Simulation summary

r2SCAN meta-GGA gives the (111) surface of AgGaCr4S8 in F-43m (remark: may be polar) a surface energy per unit area of 0.86 J m⁻².
HSE06 hybrid DFT gives wurtzite silicon carbide a calculated smallest direct band-gap energy Eg,dir of 5.06 eV, a density of 3.24 g/cm³ and an energy relative to the most stable decomposition products of -273 meV/atom. In the lab, it shows a density of 3.2 g/cm³ (2H wurtzite, single crystal, X-ray density, X-ray diffraction). In the lab, SiC (cubic, F-43m) shows a smallest direct gap of 6.0 eV (300 K).
r2SCAN meta-GGA predicts that the (102) surface of TmZnAsO in P4/nmm has a surface energy per unit area of 0.76 J m⁻².
r2SCAN meta-GGA gives La1 Mn2 O8 Sr3 in Amm2 a formation energy of -2.92 eV/atom.
r2SCAN meta-GGA predicts that Hf1 O4 Sn1 in P2/c (temperature: 300) has a c-axis lattice thermal conductivity at room temperature from the Boltzmann transport equation with r2SCAN of 17.97 W/(m K).
HSE06 hybrid DFT gives aluminum phosphate in I-4 a calculated smallest direct band-gap energy Eg,dir of 7.67 eV.
r2SCAN meta-GGA predicts that the (100) face of Co1 Ni1 S4 in P2₁/c has a surface energy per unit area of 0.56 J m⁻².
r2SCAN meta-GGA predicts that ZrGeO4 in I41/a has a Debye average elastic wave velocity (vm) of 4.48 km/s, a maximum speed of sound in any direction of 8.54 km/s, a minimum sound velocity over all directions of 3.63 km/s, an acoustic impedance Z (polycrystal) of 46.4 MRayl and a Cahill's glass limit of the phonon thermal conductivity at room temperature of 1.39 W/(m K).
a calculation of effective masses (r²SCAN on HSE06's structure, without spin-orbit coupling) gives InAlSeS2 in Cmc21 an electron effective mass for density of states calculations of 0.41 mₑ, a valence-band DOS effective mass of 3.96 mₑ, an average effective mass of holes of 2.35 mₑ, a smallest vertical gap to the next band up among states near the conduction band edge of 0.76 eV, a smallest principal value of the conduction-band effective mass tensor of 0.38 mₑ and a heaviest principal electron mass of 0.55 mₑ.
r²SCAN+U predicts that SrCo2(PO4)2 in P-3 has a mean atomic volume of 14.4 Å³ per atom.
r2SCAN meta-GGA gives Fe4Ni5 in I4/mmm a density of 8.54 g/cm³, an energy relative to the most stable decomposition products of 30 meV/atom, a cohesive energy of 4.73 eV/atom and an electronic density of states at the Fermi level N(EF) of 0.98 per eV per atom.
r²SCAN+rVV10 predicts that Nb₂CAs MAX phase in P6₃/mmc has a net magnetization of 0.00 Bohr magnetons per atom.
a photodiode's simulation (drift-diffusion, with HSE06's gap and AMSET on r²SCAN's bands) predicts that Ga2 In1 Te3 in C2/m has a photodiode 3 dB bandwidth of 24.00 GHz, a bandwidth-efficiency product of 23.55 GHz and a saturation photocurrent density of 3679.0 A/cm².
r2SCAN meta-GGA predicts that Co1 Sc1 Sn1 in Pnma has a mean atomic volume of 18.6 Å³ per atom.
r2SCAN meta-GGA gives TaRh4Ga3 in I4/mmm a formation energy of -0.66 eV/atom.
r2SCAN meta-GGA gives Ca2 Rh3 Si1 in R-3m a mean atomic volume of 17.1 Å³ per atom.
r²SCAN+U predicts that the (100) face of Mg1 Mn2 O8 P2 in P2₁/c has a surface energy per unit area of 0.55 J m⁻².
AMSET without the carriers' screening of phonons (r²SCAN's bands fitted to HSE06's, with spin-orbit coupling) gives HgCd4Te5 in R3m a Fröhlich scattering fraction for holes in the impurity-free crystal at room temperature of 94 %, a p-type power factor anisotropy at room temperature (AMSET, best-axis peak over worst-axis value at the same doping) of 1.6, an AMSET best-axis power factor S²σ at optimal hole doping at room temperature of 4.9 μW/(cm K²), a p-type conductivity at p = 10¹⁹ cm⁻³ and 300 K (AMSET) of 70 S/cm and a hole mobility at p = 10¹⁹ cm⁻³ and 300 K (AMSET) of 44 cm²/(V s).
r²SCAN+rVV10 with independent particles and HSE06's gap gives Cd1 Ga1 P1 S1 in R3m a difference in optical absorption threshold between polarizations of 0.30 eV, an IPA optical dielectric constant of 7.12 and an optical absorption coefficient α at 589 nm of 0.00 per μm.
r²SCAN, with independent particles predicts that Ir1 Sb1 Sc1 in F-43m (gap: HSE06) has a thickness for OD 3 at 193 nm of 48 nm, a 193 nm refractive index (RI) of the film of 2.11 and a film extinction coefficient at 193 nm of 2.16.
r2SCAN meta-GGA gives Nb3 Se2 in I4/mmm a clean-limit λL (r2SCAN, SOC-corrected where applicable) of 57 nm, an intrinsic coherence length ξ0 (r²SCAN, SOC-corrected where applicable) of 1807 nm, a r2SCAN λ⟨ω²⟩ with spin-orbit correction where applied of 156 meV² and a logarithmic average phonon frequency ω_log in r2SCAN, including any spin-orbit correction of 17.3 meV.
r²SCAN+rVV10 predicts that monoclinic erbium oxyhydroxide has a B0 of 131 GPa.
r2SCAN meta-GGA predicts that the (103) face of Ag1 Ba1 In2 Sn1 in I4mm has a surface energy per unit area of 0.65 J m⁻².
r2SCAN meta-GGA gives the (30-31) face of In1 Zr3 in P6₃/mmc an E_vac − EF of 3.91 eV.
Boltzmann equation in r²SCAN predicts that Mg2 O1 Se1 in Pmmn has a relative coherence contribution to the lattice thermal conductivity at room temperature (BTE, r2SCAN) of 4.49 %, a highest-to-lowest directional ratio of lattice thermal conductivity κl at room temperature obtained by solving the BTE with r2SCAN force constants of 1.98, a smallest eigenvalue of the κL tensor at room temperature (r2SCAN-BTE) of 5.61 W/(m K), a mean relative spectral width of the phonon modes at room temperature from Boltzmann transport theory at the r²SCAN level of 2.00 % and a r2SCAN direction-averaged lattice thermal conductivity κL at room temperature of 7.7 W/(m K).
r2SCAN meta-GGA predicts that Bi1 O4 Sc1 in P2/c (remark: without LO-TO splitting) has a maximum zone-center phonon frequency (no LO-TO splitting) of 674 1/cm.
HSE06 hybrid DFT predicts that Bi3 Br2 O4 Tl1 in Amm2 has a calculated smallest direct band-gap energy Eg,dir of 2.91 eV.
r2SCAN meta-GGA gives Bi1 O6 V1 Zn2 in P-1 a formation energy of -1.92 eV/atom.
the Boltzmann equation for a metal (r²SCAN, scaled by Ziman's formula, with PBEsol's spin-orbit correction) predicts that Sb1 Sc4 Te3 in I4/mmm has an electrical resistivity due to phonon scattering at 77 K in the Ziman approximation, using r2SCAN with any correction for spin-orbit interaction of 7.09 micro-ohm cm.
r²SCAN+rVV10 gives the (101) surface of Sc2GeTe4 in I-42d (remark: perhaps lowered by a distortion) a surface energy per unit area of 0.45 J m⁻².
r2SCAN meta-GGA predicts that As1 Cr1 Ti1 in P-62m has a formation energy of -0.62 eV/atom.
r²SCANh predicts that rubidium ditungstate in P2₁/c has a formation energy of -2.36 eV/atom.